Q: What does r2SCAN+U give for CeLaO₄Rb₂ (P2/m)?
A: The E_hull is 0.0 meV atom⁻¹ and the density is 5.48 g/cm³.

Task: estimate the r2SCAN shifted to the HSE06 gap result for B₁₂Fr₃H₁₂I (R3̄m).
Answer: n_∞ 1.78, high-frequency dielectric constant ε_∞ 3.17, index of refraction n for 589 nm light 1.81, long-wavelength birefringence 0.005, birefringence at a wavelength of 589 nm 0.006 and Abbe no. 38

Q: What does HSE06 give for GdO(NO₃) (gadolinium oxynitrate) (Aem2)?
A: The calculated minimum direct energy gap is 4.82 eV.

Q: What does r²SCAN give for NaLiFe2P2 (P4mm)?
A: The average iron spin moment with its induced spin polarisation included is 2.67 μB.

Task: estimate the r²SCAN result for AlGa₄Mg (P6/mmm).
Answer: width of the photon-energy range with hyperbolic dispersion 0.00 eV and average interband ε₂ between 800 and 2500 nm 94

Task: estimate the r²SCAN result for L21 GaNi₂Sc.
Answer: imaginary part of the interband dielectric function at 0.5 eV 26, imaginary part of the interband dielectric function at 0.75 eV 23, imaginary part of the interband dielectric function at 1 eV 24, imaginary part of the interband dielectric function at 1.25 eV 30, imaginary part of the interband dielectric function at 1.5 eV 15 and imaginary part of the interband dielectric function at 2 eV 15

Q: What does r²SCAN give for H₄K₃Rb (I4/mmm)?
A: The average volume of rubidium atoms by Bader partitioning is 31.0 Å^3, the average volume of potassium atoms by Bader partitioning is 24.6 Å^3 and the average volume of hydrogen atoms by Bader partitioning is 21.4 Å^3.

Q: What does r²SCAN give for Na6IrO6 (R-3)?
A: The O NQCC (absolute value) is 5.63 MHz and the O NQR frequency ν_NQR (highest line) is 1.68 MHz.

Task: estimate the r2SCAN+rVV10 result for GeK₂NpTe₄ (P2/m).
Answer: net magnetization 0.00 μB/atom

Q: What does r2SCAN+rVV10 give for Ba₃S₄Sn (Pm3̄m)?
A: The electron occupation of the 5p subshell per barium atom is 6.0, the DOS-weighted average of E − E_VBM over occupied Ba 5p states is -12.30 eV, the electron occupation of the 5s subshell per tin atom is 1.9, the DOS-weighted average of E − E_VBM over occupied Sn 5s states is -6.09 eV, the electron occupation of the 5p subshell per tin atom is 1.7 and the electron occupation of the 3p subshell per sulfur atom is 5.3.

Task: estimate the r²SCAN result for Ca2AlSn2 (C2/m).
Answer: bare plasma frequency ω_pl 2.21 eV, Fermi velocity v_F (rms) 4.10 ×10⁵ m/s, figure of merit ρ_0λ 43.9 ×10⁻¹⁶ Ω m², smallest principal plasma frequency 1.93 eV, ω_p,max 2.51 eV and best-axis ρλ 35.9 ×10⁻¹⁶ Ω m²

Q: What does r2SCAN+rVV10 shifted to the HSE06 gap give for Ca3As2 (P-3m1)?
A: The refractive index for 589 nm light polarised normal to the c axis is 3.21 and the refractive index at 589 nm for light polarized along c is 3.37.